ordered Hf0.25Zr0.75O2 [P-4m2], uniaxially strained by +3.6% along [001], zero transverse strain
functional: mBJ
calculated minimum vertical band gap: 5.098 eV

MnGeN2 (manganese germanium nitride) [P3m1], -1% biaxial strain parallel to (0001)
functional: DFT-PBE
remark: not the ground state
length of lattice vector a: 3.013 Å
lattice parameter c: 5.659 Å
calculated density: 5.806 g cm⁻³
average nearest-neighbor distance ⟨dNN⟩: 1.915 Å
shortest bond length from N to its first coordination sphere: 1.906 Å
distance from nitrogen to the furthest atom in its first coordination sphere: 2.107 Å
experiment: unstrained MnGeN2 (MgGeN2 type, orthorhombic, Pna21): density 5.388 g/cm³ (calculated from unit cell)

AlB7N8 [P-6m2], at 1.5 GPa
functional: HSE06@PBE
calculated Eg: 3.90 eV

LiCl (lithium chloride) [P63mc]
functional: DFT (LDA)
calculated Eg: 5.76 eV
experiment: LiCl (rock-salt, Fm-3m): band gap 9.5 eV (approximate)

ordered Cd0.375Zn0.625S [P3m1], uniaxially strained by +3% along [1-100], zero transverse strain
functional: DFT-PBEsol
strain energy: 5.320 meV/atom
axial stress under uniaxial loading (tensile positive): 2.921 GPa

TiCa2GeN4 [I-4], uniaxial strain ε = -3% along [100]
functional: PET-OMAD-S+D3(BJ) (machine-learned potential)
mean atomic volume: 12.7 Å³ per atom

NiAl2Li3O6 [C2/m]
functional: DFT-PBEsol
remark: doubtful
electron effective mass m*: 4.18 mₑ

BiAlSr2O6 [P4/mmm]
functional: DFT-r2SCAN
ΔEf: -2.43 eV atom⁻¹

ZrTaCN [R3m]
functional: PET-OMAD-S (machine-learned potential)
ΔEf: -1.27 eV atom⁻¹

GaTe (gallium telluride), two-dimensional crystal
functional: PBEsol+D3(BJ)
ionisation energy: 5.33 eV

ordered MoS0.5SeTe0.5 [P3m1], -0.8% biaxial strain parallel to (0001)
functional: PBE+D3(BJ)
remark: without LO-TO splitting
top zone-centre optical mode: 428 cm⁻¹

Pb2ScAu [Fm-3m]
functional: DFT-r2SCAN
density of states N(E) averaged over approximately EF ± 0.2 eV: 0.810 states/eV per atom
mean Fermi speed: 5.154 10⁵ m/s